Calculated properties

| Formula | Symmetry | Functional | Result |
|---|---|---|---|
| hexagonal Na3Ca3InP4 | P6_3mc | DFT-r2SCAN | 5s orbital population per In atom (occupied states) 1.0; In 5s-band center vs. VBM (occupied states) -6.72 eV; 5p orbital population per In atom (occupied states) 2.1; 3p orbital population per P atom (occupied states) 4.6; P 3p-band center vs. VBM (occupied states) -1.50 eV |
| tetragonal Sr2RhIr3Sn4 | P-4m2 | DFT-r2SCAN | 4d orbital population per Rh atom (occupied states) 8.6; Rh 4d-band center vs. EF (occupied states) -2.38 eV; 5d orbital population per Ir atom (occupied states) 8.3; Ir 5d-band center vs. EF (occupied states) -2.52 eV; 5s orbital population per Sn atom (occupied states) 1.4; Sn 5s-band center vs. EF (occupied states) -7.96 eV |
| monoclinic Li3NpPu2Te6 | C2/m | r2SCAN+rVV10 | 5s orbital population per Te atom (occupied states) 1.7; Te 5s-band center vs. VBM (occupied states) -10.69 eV; 5p orbital population per Te atom (occupied states) 4.6; Te 5p-band center vs. VBM (occupied states) -2.32 eV |
| cubic Ag2Se (disilver selenide) | Fm-3m | DFT-r2SCAN | 4d orbital population per Ag atom (occupied states) 9.9; Ag 4d-band center vs. EF (occupied states) -4.05 eV; 4p orbital population per Se atom (occupied states) 4.9; Se 4p-band center vs. EF (occupied states) -3.56 eV |
| Magnéli phase V9O17 | - | r2SCAN+U | 3d orbital population per V atom (occupied states) 3.0; V 3d-band center vs. VBM (occupied states) -3.75 eV; 2p orbital population per O atom (occupied states) 4.9; O 2p-band center vs. VBM (occupied states) -4.63 eV |
| orthorhombic Sc5Al | Cmmm | DFT-r2SCAN | 3d orbital population per Sc atom (occupied states) 1.9; Sc 3d-band center vs. EF (occupied states) -1.03 eV; 3p orbital population per Al atom (occupied states) 2.8; Al 3p-band center vs. EF (occupied states) -1.84 eV |
| Y4PdAl3 | P4/mmm | DFT-r2SCAN | 4d orbital population per Y atom (occupied states) 2.1; Y 4d-band center vs. EF (occupied states) -2.21 eV; 4d orbital population per Pd atom (occupied states) 9.3; Pd 4d-band center vs. EF (occupied states) -3.41 eV; 3p orbital population per Al atom (occupied states) 2.2; Al 3p-band center vs. EF (occupied states) -2.25 eV |
| NiSn2 | Fm-3m | DFT-r2SCAN | 3d orbital population per Ni atom (occupied states) 8.9; Ni 3d-band center vs. EF (occupied states) -2.24 eV; 5s orbital population per Sn atom (occupied states) 1.5; Sn 5s-band center vs. EF (occupied states) -7.77 eV; 5p orbital population per Sn atom (occupied states) 2.6; Sn 5p-band center vs. EF (occupied states) -3.97 eV |
| orthorhombic SrMn6O11 | Cmc2_1 | r2SCAN+U | 3d orbital population per Mn atom (occupied states) 4.9; Mn 3d-band center vs. VBM (occupied states) -4.38 eV; 2p orbital population per O atom (occupied states) 5.0; O 2p-band center vs. VBM (occupied states) -4.06 eV |
| Sc4GaTe3 | P2/c | DFT-r2SCAN | 3d orbital population per Sc atom (occupied states) 1.8; Sc 3d-band center vs. EF (occupied states) -2.45 eV; 4s orbital population per Ga atom (occupied states) 1.3; Ga 4s-band center vs. EF (occupied states) -6.33 eV; 4p orbital population per Ga atom (occupied states) 2.8; Ga 4p-band center vs. EF (occupied states) -1.53 eV |
| monoclinic Ge3Br5F | Cm | r2SCAN+rVV10 | 4s orbital population per Ge atom (occupied states) 1.9; Ge 4s-band center vs. VBM (occupied states) -5.83 eV; 4p orbital population per Ge atom (occupied states) 1.3; Ge 4p-band center vs. VBM (occupied states) -2.96 eV; 4p orbital population per Br atom (occupied states) 5.3; Br 4p-band center vs. VBM (occupied states) -2.09 eV |
| ZrRu3Ga2 | P-3m1 | DFT-r2SCAN | 4d orbital population per Zr atom (occupied states) 2.9; Zr 4d-band center vs. EF (occupied states) -2.86 eV; 4d orbital population per Ru atom (occupied states) 7.4; Ru 4d-band center vs. EF (occupied states) -2.11 eV; 4s orbital population per Ga atom (occupied states) 1.0; Ga 4s-band center vs. EF (occupied states) -7.22 eV |
| orthorhombic La5In2Sn2 | Cmce | DFT-r2SCAN | 5d orbital population per La atom (occupied states) 2.0; La 5d-band center vs. EF (occupied states) -1.44 eV; 4f orbital population per La atom (occupied states) 0.1; La 4f-band center vs. EF (occupied states) -0.92 eV; 5s orbital population per In atom (occupied states) 1.3; In 5s-band center vs. EF (occupied states) -5.06 eV |
| orthorhombic YNiZn2 | Cmcm | DFT-r2SCAN | 4d orbital population per Y atom (occupied states) 2.6; Y 4d-band center vs. EF (occupied states) -2.40 eV; 3d orbital population per Ni atom (occupied states) 9.0; Ni 3d-band center vs. EF (occupied states) -1.84 eV; 3d orbital population per Zn atom (occupied states) 9.9; Zn 3d-band center vs. EF (occupied states) -7.32 eV |
| tetragonal YMg4Pt2 | P4_2/mnm | DFT-r2SCAN | 4d orbital population per Y atom (occupied states) 2.1; Y 4d-band center vs. EF (occupied states) -2.38 eV; 5d orbital population per Pt atom (occupied states) 9.4; Pt 5d-band center vs. EF (occupied states) -3.39 eV |
| orthorhombic Sr2CaSi2 | Immm | DFT-r2SCAN | 3p orbital population per Si atom (occupied states) 4.0; Si 3p-band center vs. EF (occupied states) -1.64 eV |
| orthorhombic La4SbSe3 | Cmmm | r2SCAN+rVV10 | 5d orbital population per La atom (occupied states) 2.1; 4f orbital population per La atom (occupied states) 0.2; La 4f-band center vs. EF (occupied states) -2.19 eV; 5s orbital population per Sb atom (occupied states) 1.4; Sb 5s-band center vs. EF (occupied states) -9.39 eV; 5p orbital population per Sb atom (occupied states) 3.7 |
| orthorhombic ScCu2Ga2 | Immm | DFT-r2SCAN | 4p orbital population per Ga atom (occupied states) 2.6; Ga 4p-band center vs. EF (occupied states) -3.20 eV |
| Ca3Tl2Pb | Cmmm | DFT-r2SCAN | 6s orbital population per Tl atom (occupied states) 1.7; Tl 6s-band center vs. EF (occupied states) -6.65 eV; 6p orbital population per Tl atom (occupied states) 2.6; Tl 6p-band center vs. EF (occupied states) -1.56 eV; 6s orbital population per Pb atom (occupied states) 1.8; Pb 6s-band center vs. EF (occupied states) -8.58 eV |
| orthorhombic Mg2Au8Ga | Immm | DFT-r2SCAN | 5d orbital population per Au atom (occupied states) 9.7; Au 5d-band center vs. EF (occupied states) -4.71 eV; 4s orbital population per Ga atom (occupied states) 1.4; Ga 4s-band center vs. EF (occupied states) -7.37 eV; 4p orbital population per Ga atom (occupied states) 2.7; Ga 4p-band center vs. EF (occupied states) -4.19 eV |
| hexagonal Y6PdGe2 | P-62m | DFT-r2SCAN | 4d orbital population per Y atom (occupied states) 2.0; Y 4d-band center vs. EF (occupied states) -1.50 eV; 4d orbital population per Pd atom (occupied states) 9.2; Pd 4d-band center vs. EF (occupied states) -3.46 eV; 4s orbital population per Ge atom (occupied states) 1.4; Ge 4s-band center vs. EF (occupied states) -8.15 eV |
| monoclinic SmSnF7 | P2_1/c | DFT-r2SCAN | 5d orbital population per Sm atom (occupied states) 0.9; Sm 5d-band center vs. VBM (occupied states) -2.19 eV; 5s orbital population per Sn atom (occupied states) 0.5; Sn 5s-band center vs. VBM (occupied states) -5.59 eV; 5p orbital population per Sn atom (occupied states) 0.6; Sn 5p-band center vs. VBM (occupied states) -3.26 eV |
| monoclinic MgGeF6·6H2O | P2_1/c | r2SCAN+rVV10 | 1s orbital population per H atom (occupied states) 0.3; H 1s-band center vs. VBM (occupied states) -6.00 eV; 2p orbital population per F atom (occupied states) 5.6; F 2p-band center vs. VBM (occupied states) -2.77 eV |
| monoclinic SnIrTe4 | C2/m | r2SCAN+rVV10 | 5s orbital population per Sn atom (occupied states) 1.5; Sn 5s-band center vs. EF (occupied states) -7.41 eV; 5p orbital population per Sn atom (occupied states) 2.3; 5d orbital population per Ir atom (occupied states) 8.1; Ir 5d-band center vs. EF (occupied states) -2.88 eV; 5s orbital population per Te atom (occupied states) 1.8 |
| La3Cu2Zn | Cmmm | DFT-r2SCAN | 3d orbital population per Zn atom (occupied states) 9.9; Zn 3d-band center vs. EF (occupied states) -7.20 eV |
| trigonal CsZnCrCl6 | P312 | r2SCAN+U+rVV10 | 3p orbital population per Cl atom (occupied states) 5.6; Cl 3p-band center vs. VBM (occupied states) -1.65 eV |
| monoclinic Hf3Ti4Sn2 | C2/m | DFT-r2SCAN | 5p orbital population per Sn atom (occupied states) 3.2; Sn 5p-band center vs. EF (occupied states) -3.24 eV |
| V3Ni4Pt4 | Immm | DFT-r2SCAN | 3d orbital population per V atom (occupied states) 3.9; V 3d-band center vs. EF (occupied states) -2.24 eV; 3d orbital population per Ni atom (occupied states) 8.8; Ni 3d-band center vs. EF (occupied states) -1.89 eV; 5d orbital population per Pt atom (occupied states) 8.9; Pt 5d-band center vs. EF (occupied states) -4.32 eV |
| monoclinic ordered VTe1.5Se0.5 | Pm | r2SCAN+rVV10 | 4p orbital population per Se atom (occupied states) 4.5; Se 4p-band center vs. EF (occupied states) -3.38 eV |
| rhombohedral Na4Ce3NpS8 | R-3m | DFT-r2SCAN | 3p orbital population per S atom (occupied states) 4.8; S 3p-band center vs. VBM (occupied states) -3.22 eV |
| HfZrRhPd | F-43m | DFT-r2SCAN | 4d orbital population per Pd atom (occupied states) 9.2; Pd 4d-band center vs. EF (occupied states) -4.09 eV |
| orthorhombic Y2PtSi3 | Fmmm | DFT-r2SCAN | 4d orbital population per Y atom (occupied states) 2.1; Y 4d-band center vs. EF (occupied states) -2.74 eV; 5d orbital population per Pt atom (occupied states) 9.0; Pt 5d-band center vs. EF (occupied states) -4.28 eV; 3p orbital population per Si atom (occupied states) 3.0; Si 3p-band center vs. EF (occupied states) -3.82 eV |